Benchmark for 4H-CdI2

Density: calculated: HSE06+D3 5.93 g/cm³; rVV10 5.547 g/cm³; r²SCAN+D4 5.53 g/cm³; PBE+D3(BJ) 5.723 g/cm³; r²SCAN+D3(BJ) 5.609 g/cm³; optB86b-vdW 5.66 g/cm³; HSEsol 5.58 g/cm³; r²SCAN+rVV10 5.65 g/cm³ | expt.: 5.67 g/cm³
Lattice constant a: calculated: r²SCAN+D3(BJ) 4.257 Å; rVV10 4.311 Å; PBE+D3(BJ) 4.244 Å | expt.: 4.24 Å (Cd(OH)Cl type (C27))